Simulation summary

a free-standing (1̄11) slab of monoclinic (P21/c) HfO₂ with 5 cation layers (with 4 × (O replaced by NH) on each face per 44 Å² cell) was studied in r2SCAN+rVV10 (remark: not checked against measurements), where its mean d(N–cation) of interior N with 4 cation neighbours equals 2.13 angstrom and its average net Bader charge of nitrogen atoms bonded to 4 cations within the film equals -1.68 e.